Task: estimate the hybrid DFT (HSE06) result for a chlorine atom occupying an oxygen lattice site neighboring a nitrogen atom occupying an oxygen lattice site in sapphire (aluminium oxide) (charge +1, spin 1/2, about C1 symmetry, nucleus: Al with 5 O at 1.85 to 2.00 Å and 1 N at 1.91 Å, 1.91 Å from the atom with the most spin) (remark: the isotropic part lacks core polarization).
Answer: principal ²⁷Al hyperfine value (smallest in size) -18.4 MHz, principal ²⁷Al hyperfine value (middle in size) -23.7 MHz and principal ²⁷Al hyperfine value (largest in size) -24.0 MHz

Q: What does hybrid DFT (HSE06) give for Mg on Al's site next to a vacancy of N in wurtzite AlN [P63mc] (charge +1, spin 1/2, about Cs symmetry, nucleus: Al with 4 N at 1.84 to 1.90 Å, 3.16 Å from the atom with the most spin) (remark: the isotropic part lacks core polarization)?
A: The principal ²⁷Al hyperfine value (smallest in size) is 5.68 MHz, the principal ²⁷Al hyperfine value (middle in size) is 5.70 MHz and the principal ²⁷Al hyperfine value (largest in size) is 6.77 MHz.

Q: What does hybrid DFT (HSE06) give for Al on Y's site next to a vacancy of O in cubic Y2O3 [Ia-3] (charge -1, spin 1/2, on the Y site with 6 O at a mean 2.28 Å, about C1 symmetry, nucleus: Al with 2 O at 1.80 to 1.81 Å, part of the defect, 3.31 Å from the atom with the most spin) (remark: the isotropic part lacks core polarization)?
A: The principal ²⁷Al hyperfine value (smallest in size) is -83.6 MHz, the principal ²⁷Al hyperfine value (middle in size) is -124 MHz and the principal ²⁷Al hyperfine value (largest in size) is -143 MHz.

Task: estimate the hybrid DFT (HSE06) result for an aluminum atom occupying a silicon lattice site neighboring an aluminum atom occupying a silicon lattice site in sinoite (disilicon dinitride oxide) (charge +1, spin 3/2, about C1 symmetry, nucleus: Al with 1 O at 1.67 Å and 3 N at 1.79 to 1.89 Å, part of the defect, 1.88 Å from the atom with the most spin) (remark: the isotropic part lacks core polarization).
Answer: principal ²⁷Al hyperfine value (smallest in size) -15.0 MHz, principal ²⁷Al hyperfine value (middle in size) -15.8 MHz and principal ²⁷Al hyperfine value (largest in size) -16.5 MHz